Simulation summary

- Ba3SrPd2Au (space group R3m, no. 160): GGA-PBEsol E_f -0.45 eV per atom
- Y2Pt2Sn (space group P4/mbm, no. 127): PET-OMAD-S (machine-learned potential) E_f -1.13 eV per atom
- Al3B3N3SbP2 (space group P31m): LDA (remark: doubtful: it includes the strain energy of another functional's geometry) E_f -0.73 eV per atom
- BaCaCdPAs (space group Cmc21, no. 36): vdW-DF (remark: doubtful: it includes the strain energy of another functional's geometry) E_f -1.09 eV per atom
- RbNa4I5 (space group C2/m): N12 (remark: doubtful: it includes the strain energy of another functional's geometry) E_f -1.22 eV per atom
- Au2Cu (space group Pnma, no. 62): BLYP (remark: doubtful: it includes the strain energy of another functional's geometry) E_f 0.06 eV per atom
- Ge5Si (space group P-62m, no. 189): r²SCAN E_f 0.02 eV per atom
- Sr2Mg2GaSn (space group Pmc21, no. 26): SCAN+rVV10 (remark: doubtful: it includes the strain energy of another functional's geometry) E_f -0.50 eV per atom
- CoIn6Bi2 (space group P-62m): HSE (remark: doubtful: it includes the strain energy of another functional's geometry) E_f 0.13 eV per atom
- LaAuS2 (space group C2/m, no. 12): GGA-PBEsol E_f -1.32 eV per atom
- Ni3Fe4Cu (space group Cmmm, no. 65): GGA-PBEsol E_f 0.00 eV per atom
- TiNbCAs (space group P-3m1, no. 164): PET-MAD-S 1.6 (machine-learned potential) E_f -0.93 eV per atom
- CaPb2SnS4 (space group P2/m, no. 10): AM05 (remark: doubtful: it includes the strain energy of another functional's geometry) E_f -0.86 eV per atom
- SrYAuSe2S (space group Pm, no. 6): SOGGA11 E_f -1.47 eV per atom
- Sn3Si5 (space group P3m1, no. 156): LDA (remark: doubtful: it includes the strain energy of another functional's geometry) E_f 0.18 eV per atom
- Pb4SeTe3 (space group Cmmm, no. 65): r²SCAN E_f -0.54 eV per atom